(11-20)-oriented NbZr2HfN4 surface in R-3m, 8.0 Å film by HSE => calculated electronic band gap 0.00 eV
BiSbOS2 in P4/nmm, S-site P (PS) (1-fold site), 25% P by r2SCAN+D3(BJ) => calculated widest band gap in the vicinity of the Fermi level 0.303 eV
YRb2CsI6 in R3, I-site Br (BrI) (site 1 of 2), 1 in 18 by r²SCAN => lattice constant a 8.992 Å, lattice parameter c 22.94 Å, mean distance between the dopant and the closest atom 2.791 Å, change in average atomic volume -1.346 %
HfZrNi12Sb2 in I4/mmm by SevenNet-l3i5 (machine-learned potential) => shear modulus (VRH average) 61.16 GPa, Hill-averaged Young's modulus 165.9 GPa, highest Γ-point phonon frequency of the simulation cell 251.3 cm⁻¹, enthalpy of mixing ΔH_mix from the P4/mmm end members HfNi6Sb and ZrNi6Sb -1.187 meV atom⁻¹, ν_VRH 0.357, longitudinal sound velocity v_l (polycrystalline) 5.297 km/s
Ni5Fe4, (100) surface slab, about 11 Å thick ({110} on the underlying cubic axes), with Co for the outermost Fe by HISS => net magnetic moment μ 1.69 μB/atom
Hf4NbCN4 in R3m, neutral Hf vacancy (site 2 of 4), 30-atom cell by LDA => D(E) averaged from about 0.4 eV below to about 0.4 eV above E_F 0.204 states/eV per atom
NiIrScMg in F-43m by HSE => D(E) averaged from about 0.4 eV below to about 0.4 eV above E_F 0.327 states/eV per atom
(100)-oriented In3Zr surface in I4/mmm, 8.4 Å film by r2SCAN+SOC => D(E) averaged from about 0.2 eV below to about 0.2 eV above E_F 0.718 states/eV per atom
(100)-oriented NbTi2Ge2 surface in P4/mbm, 6.8 Å film by r²SCAN => WF 4.07 eV
(010)-oriented ordered PbSe0.5Te0.5 surface in C2/m, 4.4 Å film by HSE => E_vac − E_CBM 3.22 eV
GaFeMn2C in P2/m, C-site N (NC), 1 in 6 by HSE => D(E) averaged from about 0.4 eV below to about 0.4 eV above E_F 0.283 states/eV per atom, spin polarization near E_F -1.37 %, total spin magnetic moment of the cell 56.09 μB, maximum spin magnetic moment on a single atom 3.487 μB
silicon disulfide in P21/c, S-site Bi (BiS) (site 2 of 2), 1 in 24 by HSE06+D3(BJ) => calculated widest band gap in the vicinity of the Fermi level 1.506 eV, calculated occupied-unoccupied gap 1.506 eV, total spin magnetic moment of the cell 1 μB, maximum spin magnetic moment on a single atom 0.325 μB
(10-10)-oriented CuAu2Sr surface in R-3m, 6.4 Å film by r²SCAN => mean nearest-neighbour (NN) spacing 2.751 Å, slab thickness d between the centres of the outermost atoms 5.292 Å, shortest interatomic distance d_min 2.544 Å
MoZr2B6 in P6/mmm, Zr-site Ti (TiZr), 1 in 12 by MGGAC => D(E) averaged from about 0.4 eV below to about 0.4 eV above E_F 0.343 states/eV per atom, maximum spin magnetic moment on a single atom 0.000 μB
(110)-oriented InAg2Mg surface in Fm-3m, 7.0 Å film by GGA-PBEsol => WF 4.31 eV
full-Heusler Ga2RhLi, neutral Li-on-Rh antisite defect (LiRh), 64-atom cell, from the pure elements by PET-MAD-S 1.6 (machine-learned potential) => defect formation energy 1.35 eV
(100)-oriented WZn2MgN4 surface in I-42m, 9.4 Å film by HISS => ionization potential (IP) 6.85 eV
(100)-oriented CuKFCl2 surface in I4/mcm, 13.9 Å film by r²SCAN => D(E) averaged from about 0.2 eV below to about 0.2 eV above E_F 0.227 states/eV per atom
In5NiY3, (10-10) surface slab, about 13 Å thick (on the ordered crystal's own axes), with Tl for the outermost In by LDA => D(E) averaged from about 0.2 eV below to about 0.2 eV above E_F 0.555 states/eV per atom
AgAuPt2Sc4 in R-3m, neutral Pt vacancy (VPt), 32-atom cell, from the pure elements by HSE (remark: doubtful: it includes the strain energy of another functional's geometry) => defect formation energy 3.31 eV
Ni2CoMo, (001) surface slab, about 8 Å thick ({0001} on the underlying hexagonal axes), with Ir for the outermost Co by BEEF-vdW => calculated electronic band gap 0.00 eV
(010)-oriented RuBa2O2Se2 surface in C2/m, 8.0 Å film by HSE12s => E_vac − E_CBM 2.89 eV
(100)-oriented ZrLaTe3 surface in C2/m, 12.6 Å film by HSE => calculated electronic band gap 0.00 eV
Pt6Cr2B, (111) surface slab, about 14 Å thick (on the ordered crystal's own axes), with W for the outermost Cr by HSE => net magnetic moment μ 0.66 μB/atom